Simulation summary

Si-I, Mo at an interstitial site, in its lowest form at each charge; HSE06 hybrid DFT; Ω_rel at q = 0 2.8 Å^3; slope of the defect formation energy versus biaxial strain in the (001) plane (tensile positive) for charge state 0 -21 meV/%; strain coefficient of the formation energy for uniaxial stress along [110], tension positive, charge state q = 0 -10 meV/%
hydrogenated amorphous silicon (a-Si:H) containing 10% hydrogen (H12Si108 supercell), reaction Si-Si + NH3 → Si-NH2 + H-Si of one molecule with one Si-Si bond, at one 2.33 Å bond picked as typical, with the attacked Si bonded to 4 Si, and the leaving Si to 4 Si at angles of 98°, 99° and 102° to the bond; transition-state theory on r2SCAN+rVV10 (remark: not checked against measurements; a learned potential made the glass; other bonds change too; may be several orders of magnitude too high; no tunnelling or back reaction); log10 rate coefficient (s⁻¹, molecule already at the bond, 25 °C) -68.3
bare Mo(110), C atom (in C10H9ClHf; bonded to H, 2 C and Hf, and to Mo of the surface; one of 2 alike) of reacted HfCp2Cl2 (split into C10H9ClHf (on Mo), H (on Mo) and Cl (on Mo)), coverage 0.89 per nm²; PBEsol ΔSCF on r2SCAN+rVV10 geometries (remark: its lab check passed, but had no case like this; other products may be lower); C 1s binding energy (referenced to the Fermi level, calibrated to one measured line) 284.49 eV
gas-phase reaction Mo2O4F4 → 2 MoO2F2; PBE0-D3(BJ) (remark: not checked against measurements); dissociation enthalpy ΔH_diss at 298 K 38.6 kJ mol⁻¹; reaction entropy at 298 K and 1 bar 156 J/(mol K)
dissociation of adsorbed CH3C(C)CCH3 into adsorbed CH3C(C)CCH2 and H on Ru(0001); harmonic transition-state theory on RPBE//rev-vdW-DF2; log10 of the forward rate constant in s⁻¹ at 200 °C 9.6; log10 of the forward rate constant in s⁻¹ at 300 °C 10.2; log10 of the forward rate constant in s⁻¹ at 400 °C 10.6; lg(k_rev/s⁻¹) at 300 °C, site-normalised, unit coverages 7.7
hydroxylated rutile SnO2(110) with 4.7 terminal and 4.7 bridging OH groups per nm², reaction O-H* + O-InMe2* → (O)2InMe* + CH4 (later ligand exchange; following O-H* + InMe3 → O-InMe2* + CH4; the grafted In is bonded to one O and one OH of the surface), 1.29 nm² cell; ωB97M-V//r2SCAN+rVV10 (remark: r2SCAN+rVV10 missed its lab check on barriers; sensitive to the slab's thickness); E_act 1.37 eV; reverse barrier from the adsorbed products 1.82 eV
amorphous indium gallium zinc oxide with an atomic ratio of In:Ga:Zn = 3:1:2, Zn atom (bonded to 4 O at 1.88 to 2.17 Å), defect-free, quenched sample 5; r2SCAN with semicore states (remark: such values missed their lab check; a learned potential made the glass); electric quadrupole interaction constant C_Q(⁶⁷Zn) 40.5 MHz
low quartz (SiO2), Au-on-Si substitution, charge +1, spin 1, about C1 symmetry, nucleus: Au with 4 O at 1.87 to 1.89 Å, part of the defect and with the most spin; HSE06 hybrid DFT (remark: transition-metal guests' couplings missed their lab check; the orbital term is left out, and may be large); ¹⁹⁷Au hyperfine A-tensor eigenvalue closest to zero -62.9 MHz; intermediate-magnitude principal value of the ¹⁹⁷Au hyperfine tensor -69.9 MHz; ¹⁹⁷Au principal hyperfine coupling constant of largest magnitude -73.9 MHz; core-polarization part of the isotropic ¹⁹⁷Au hyperfine coupling -34.6 MHz